Computed values

NbSn [Cmcm], (001)-oriented surface, film thickness 11.1 Å by hybrid DFT (HSE06) -> theoretical bandgap energy 0.00 eV
Ba3Si2As4 [C2/c], (001)-oriented surface, film thickness 9.7 Å by hybrid DFT (HSE06) -> theoretical bandgap energy 1.38 eV
RhPd [P3m1], (11-20)-oriented surface, film thickness 6.8 Å by hybrid DFT (HSE06) -> theoretical bandgap energy 0.00 eV
MnFePtNi3 [P4mm], (110) surface, 3.7 Å film by hybrid DFT (HSE06) -> theoretical bandgap energy 0.00 eV
Lu2Pt [Pnma] by r²SCAN-L -> theoretical bandgap energy 0.00 eV
CsNaCd2Sb2 [C2/m] by DFT (PBEsol) -> theoretical bandgap energy 0.00 eV
Cu2NiPd4 [C2/m] by DFT (r2SCAN) -> theoretical bandgap energy 0.00 eV
W2S3Te [P2/m], sheet, 1 layer by HSE06+D3 -> theoretical bandgap energy 2.15 eV
SrHOCl [P63mc], (11-20) surface, 8.2 Å film by HISS -> theoretical bandgap energy 6.50 eV
RuIr [Pmma] by HISS -> theoretical bandgap energy 0.00 eV
IrPtGe4, (110)-oriented film, approximately 8 Å thick, with Pd on the outermost Ir sites by DFT (r2SCAN) -> theoretical bandgap energy 0.00 eV
KI [Fm-3m] by PBE0 -> theoretical bandgap energy 5.66 eV; vs measured: band gap 6.34 eV (rock salt, mostly low-temperature values)
TaMoS2Se2 [Pmc21], 2D sheet, 4-layer by SG4 -> theoretical bandgap energy 0.00 eV
CdPbAsP [Cc], (010)-oriented surface, film thickness 12.9 Å by DFT (r2SCAN) -> theoretical bandgap energy 0.41 eV
Sc5Bi3O4S8 [Imm2] by HSE06+D3(BJ) -> theoretical bandgap energy 0.56 eV
Zr5In [Cmmm] by hybrid DFT (HSE06) -> theoretical bandgap energy 0.00 eV